Computed values

Calculations on the etch step (*O)3Sn(OH) + HF(g) + H2O(g) → (*O)3SnF + H2O(g) + H2O(g) (HF replacing OH, with H2O as the proton's relay; Sn in place of the reacting Si atom) on hydroxylated (101) face of α-cristobalite (SiO₂) bearing 4.9 Q³ silanols per nm² (1.63 nm² cell) with HSE06-D3(BJ)//r²SCAN+rVV10 with a ωB97M-V cluster correction (remark: r2SCAN+rVV10 missed its lab check on barriers; a barrierless path may exist; a higher saddle may lie on the way; the saddle covers only a later part of the step; the saddle covers only part of the step) yield an activation energy of the reverse reaction starting from the adsorbed products of 0.11 eV. With r²SCAN+rVV10, we obtain for the etch step *TiF + *F → TiF2(g) (the Ti is an adatom, and takes F from the terrace) on Ti(0001) with 7.6 F per nm² on its terrace (1.19 nm² cell) (remark: not checked against measurements; r2SCAN+rVV10's magnetism here may be an artefact) an activation energy of the reverse reaction, measured from the adsorbed products of 0.25 eV.